Crystal, Case, Theory, Remark, Core-level In 3d binding-energy shift (relative to its element's mean in the defect-free film) [eV]
underdense amorphous InGaZnO4 of density 4.75 g/cm³, "In atom (with a share of the trapped electrons; neighbours O at 2.15, 2.27 and 2.28 Å; nearest metal In at 3.06 Å; 2.64 Å from the defect) at interstitial H (charge -1; as a hydroxyl; nearest metals Ga at 2.3 Å, Zn at 2.4 Å, In at 2.6 Å, Zn at 2.9 Å and In at 3.0 Å)", HSE06 ΔSCF on r²SCAN geometries, "not checked against measurements; a learned potential made the glass; metals trap two of the electrons, and in HSE06 such forms are almost never as stable as charge +1; without the cell's charged background, about 0.2 eV higher per unit of positive charge", -0.68